{"compound": "ordered GaP0.25As0.5Sb0.25", "space_group": "Cm, monoclinic", "method": "GFN1-xTB (tight binding)", "softest optical mode frequency at q = 0 (negative if unstable) [cm-1]": 33.96}
{"compound": "ordered In0.5Ga0.5P0.5As0.5", "space_group": "P3m1, trigonal", "system": "under biaxial strain of +2.4% in the (0001) plane, other dimensions fixed", "method": "GGA-PBEsol", "softest optical mode frequency at q = 0 (negative if unstable) [cm-1]": 52.40}